Simulation summary

Calculations on a vacancy of Al next to interstitial H in alpha-Al2O3 (R-3c) (charge 0, spin 1, about C1 symmetry, nucleus: O with 4 Al at 1.87 to 2.01 Å, 2.5 Å from the atom with the most spin) with HSE06 (remark: the ground state is unsure) yield an isotropic ¹⁷O hyperfine coupling a of -8.25 MHz, an axial ¹⁷O hyperfine coupling b (A∥ = a + 2b) of -9.14 MHz, a net spin on the atom (in its Voronoi cell) of 0.102 electrons, a net s spin on the atom (in its PAW sphere) of 0.003 electrons and a net p spin on the atom (in its PAW sphere) of 0.091 electrons.
Calculations on a vacancy–Mg defect pair (v$_{O}$–Mg$_{Hf}$) in monoclinic hafnium oxide (P2$_1$/c, No. 14) (charge -1, spin 1/2, on the O site with 3 Hf at a mean 2.08 Å, about C1 symmetry, nucleus: O with 3 Hf at 2.05 to 2.11 Å, 2.11 Å from the atom with the most spin) with HSE06 yield an isotropic ¹⁷O hyperfine coupling a of -6.89 MHz, an axial ¹⁷O hyperfine coupling b (A∥ = a + 2b) of -3.56 MHz, a quadrupole coupling eQVzz/h of ¹⁷O of -1.23 MHz, a field-gradient asymmetry η of 0.86, a net spin on the atom (in its Voronoi cell) of 0.056 electrons and a net s spin on the atom (in its PAW sphere) of 0.001 electrons.
Calculations on Cu on Zn's site next to a vacancy of O in wurtzite ZnO (P63mc) (charge +2, spin 1/2, about Cs symmetry, nucleus: O with 1 Cu at 1.89 Å and 3 Zn at 1.99 to 2.02 Å, 1.89 Å from the atom with the most spin) with PBEsol on HSE06 geometries yield an isotropic ¹⁷O hyperfine coupling a of -34.9 MHz, an axial ¹⁷O hyperfine coupling b (A∥ = a + 2b) of -22.9 MHz, a quadrupole coupling eQVzz/h of ¹⁷O of -3.05 MHz and a net spin on the atom (in its Voronoi cell) of 0.141 electrons.
Calculations on Al on Zr's site in HfZrO4 (Pc) (polar orthorhombic phase, Hf and Zr in alternate (001) planes, charge 0, spin 1/2, about C1 symmetry, nucleus: O with 2 Zr at 2.00 to 2.26 Å and 1 Hf at 2.13 Å, 2.68 Å from the atom with the most spin) with DD-PBE0 on HSE06 geometries (remark: a lower, rearranged state exists) yield an isotropic ¹⁷O hyperfine coupling a of -9.19 MHz, an axial ¹⁷O hyperfine coupling b (A∥ = a + 2b) of -9.65 MHz, a quadrupole coupling eQVzz/h of ¹⁷O of 1.66 MHz and a net spin on the atom (in its Voronoi cell) of 0.055 electrons.
With HSE06, we obtain for a vacancy–W defect pair (v$_{Ga}$–W$_{In}$) in monoclinic IGZO (P2/m, No. 10) (Ga and Zn ordered in rows, charge +2, spin 1, on the In site with 6 O at a mean 2.19 Å, about C1 symmetry, nucleus: O with 2 Ga at 1.89 to 2.17 Å and 2 Zn at 1.98 to 1.99 Å, 4.27 Å from the atom with the most spin) an isotropic ¹⁷O hyperfine coupling a of -10.4 MHz, an axial ¹⁷O hyperfine coupling b (A∥ = a + 2b) of -6.25 MHz, a net spin on the atom (in its Voronoi cell) of 0.070 electrons, a net s spin on the atom (in its PAW sphere) of 0.003 electrons and a net p spin on the atom (in its PAW sphere) of 0.064 electrons.
Calculations on N on the O site in tetragonal rutile tin dioxide (charge +3, spin 1, about C1 symmetry, nucleus: O with 3 Sn at 2.05 to 2.09 Å, 2.55 Å from the atom with the most spin) with r2SCAN on HSE06 geometries (remark: this charge is never the stable one; in a test radical the isotropic part was over 25% off the all-electron value) yield an isotropic ¹⁷O hyperfine coupling a of -9.44 MHz and an axial ¹⁷O hyperfine coupling b (A∥ = a + 2b) of -5.47 MHz.
Calculations on a N–Al defect pair (N$_{O}$–Al$_{Si}$) in α-quartz silica (P3$_2$21, No. 154) (charge 0, spin 1, about C1 symmetry, nucleus: O with 1 Si at 1.59 Å and 1 Al at 1.70 Å, 2.71 Å from the atom with the most spin) with DD-PBE0 on HSE06 geometries yield an isotropic ¹⁷O hyperfine coupling a of -7.34 MHz, an axial ¹⁷O hyperfine coupling b (A∥ = a + 2b) of -3.37 MHz, a quadrupole coupling eQVzz/h of ¹⁷O of -3.61 MHz and a net spin on the atom (in its Voronoi cell) of 0.036 electrons.
Calculations on Fe on the Zr site in monoclinic zirconia (charge 0, spin 2, about C1 symmetry, nucleus: O with 1 Fe at 1.88 Å and 2 Zr at 2.10 Å, 1.88 Å from the atom with the most spin) with DD-PBE0 on HSE06 geometries (remark: the ground state is unsure) yield an isotropic ¹⁷O hyperfine coupling a of -4.50 MHz, an axial ¹⁷O hyperfine coupling b (A∥ = a + 2b) of 3.63 MHz, a quadrupole coupling eQVzz/h of ¹⁷O of -5.79 MHz and a net spin on the atom (in its Voronoi cell) of -0.018 electrons.
With HSE06, we obtain for C on the O site in A-lanthanum oxide (charge -1, spin 1/2, on the O site with 6 La at a mean 2.73 Å, about D3d symmetry, nucleus: O with 4 La at 2.35 to 2.39 Å, 3.2 Å from the atom with the most spin, mean of 6 alike) an isotropic ¹⁷O hyperfine coupling a of -0.77 MHz, an axial ¹⁷O hyperfine coupling b (A∥ = a + 2b) of -0.96 MHz, a quadrupole coupling eQVzz/h of ¹⁷O of 0.13 MHz, a field-gradient asymmetry η of 0.60, a net spin on the atom (in its Voronoi cell) of 0.009 electrons and a net p spin on the atom (in its PAW sphere) of 0.002 electrons.
With DD-PBE0 on HSE06 geometries, we obtain for antisite Si on the Hf sublattice in hafnon (hafnium silicate) (charge +2, spin 1, about C1 symmetry, nucleus: O with 1 Si at 1.72 Å and 1 Hf at 2.38 Å, with the most spin) (remark: a lower, rearranged state exists) an isotropic ¹⁷O hyperfine coupling a of -23.9 MHz, an axial ¹⁷O hyperfine coupling b (A∥ = a + 2b) of -65.4 MHz, a quadrupole coupling eQVzz/h of ¹⁷O of -14.4 MHz and a net spin on the atom (in its Voronoi cell) of 0.883 electrons.
Calculations on a H–vacancy defect pair (H$_{i}$–v$_{Mg}$) in magnesium oxide (charge +1, spin 1, about Cs symmetry, nucleus: O with 6 Mg at 2.05 to 2.14 Å, 5.9 Å from the atom with the most spin) with r2SCAN on HSE06 geometries (remark: HSE06, which gave the structure, may spread the hole too far; in a test radical the isotropic part was over 25% off the all-electron value) yield an isotropic ¹⁷O hyperfine coupling a of -1.82 MHz and an axial ¹⁷O hyperfine coupling b (A∥ = a + 2b) of -3.04 MHz.
Calculations on Ge on Ga's site next to a vacancy of Ga in β-Ga2O3 (C2/m) (charge 0, spin 1, on the Ga site with 4 O at a mean 1.84 Å and the Ga site with 4 O at a mean 1.84 Å, about C2h symmetry, nucleus: O with 2 Ga at 1.98 Å, with the most spin, mean of 2 alike) with r2SCAN on HSE06 geometries (remark: in a test radical the isotropic part was over 25% off the all-electron value) yield an isotropic ¹⁷O hyperfine coupling a of -51.3 MHz and an axial ¹⁷O hyperfine coupling b (A∥ = a + 2b) of -66.0 MHz.
Calculations on a N–Ge defect pair (N$_{O}$–Ge$_{In}$) in c-indium oxide (charge +3, spin 1/2, on the In site with 6 O at a mean 2.19 Å, about C1 symmetry, nucleus: O with 1 N at 1.35 Å and 2 In at 2.30 to 2.33 Å, 1.35 Å from the atom with the most spin) with r2SCAN on HSE06 geometries (remark: in a test radical the isotropic part was over 25% off the all-electron value) yield an isotropic ¹⁷O hyperfine coupling a of -38.2 MHz and an axial ¹⁷O hyperfine coupling b (A∥ = a + 2b) of -39.2 MHz.
Calculations on a vacancy–B defect pair (v$_{O}$–B$_{Si}$) in sinoite (disilicon dinitride oxide) (charge 0, spin 1/2, about C1 symmetry, nucleus: O with 2 Si at 1.62 Å, 3.78 Å from the atom with the most spin) with DD-PBE0 on HSE06 geometries yield an isotropic ¹⁷O hyperfine coupling a of -5.04 MHz, an axial ¹⁷O hyperfine coupling b (A∥ = a + 2b) of -0.45 MHz, a quadrupole coupling eQVzz/h of ¹⁷O of -5.38 MHz and a net spin on the atom (in its Voronoi cell) of 0.003 electrons.
Calculations on Fe on the Ti site in anatase titanium dioxide (I4$_1$/amd, No. 141) (charge -1, spin 5/2, about D2d symmetry, nucleus: O with 2 Ti at 1.90 to 1.91 Å and 1 Fe at 2.04 Å, 2.04 Å from the atom with the most spin, mean of 2 alike) with r2SCAN on HSE06 geometries (remark: in a test radical the isotropic part was over 25% off the all-electron value) yield an isotropic ¹⁷O hyperfine coupling a of -12.1 MHz and an axial ¹⁷O hyperfine coupling b (A∥ = a + 2b) of -2.59 MHz.
With PBEsol on HSE06 geometries, we obtain for an O interstitial in cubic yttrium oxide (charge +1, spin 1/2, about C1 symmetry, nucleus: O with 4 Y at 2.22 to 2.33 Å, 2.94 Å from the atom with the most spin) an isotropic ¹⁷O hyperfine coupling a of -3.18 MHz, an axial ¹⁷O hyperfine coupling b (A∥ = a + 2b) of -5.30 MHz, a quadrupole coupling eQVzz/h of ¹⁷O of -0.98 MHz and a net spin on the atom (in its Voronoi cell) of 0.033 electrons.